Simulation summary

Calculations on Cu₃Pt [C2/m] with MEAM (force field) yield a volume of 13 Å3/atom.
Calculations on Al_Ge (site 2 of 3) in Ge₃Si₃N₈ [Pm] (1-in-6 replacement) with GGA-PBEsol yield a lattice constant a of 7.867 Å, a unit cell dimension b of 2.986 Å, a cell length c of 7.828 Å, a mean dopant–neighbour distance over the 4 closest atoms of 1.836 Å and a relative change in mean atomic volume of 0.308 %.